DFT results

Task: estimate the DFT-r2SCAN result for tetragonal La$_2$RhPt$_4$Sn$_3$ (P$\bar{4}$m2, tetragonal).
Answer: field gradient Vzz (La) 7.66 ×10²¹ V/m², field gradient's asymmetry (La) 0.38, quadrupole coupling size (La) 38.2 MHz, highest NQR line (La) 8.06 MHz, field gradient Vzz (Rh) -4.42 ×10²¹ V/m² and field gradient's asymmetry (Rh) 0.00

Task: estimate the DFT-r2SCAN result for orthorhombic TiFeCoZn (Pmmm, orthorhombic).
Answer: field gradient Vzz (Co) -2.40 ×10²¹ V/m², field gradient's asymmetry (Co) 0.10, quadrupole coupling size (Co) 24.4 MHz, highest NQR line (Co) 5.21 MHz, field gradient Vzz (Zn) 3.34 ×10²¹ V/m² and field gradient's asymmetry (Zn) 0.10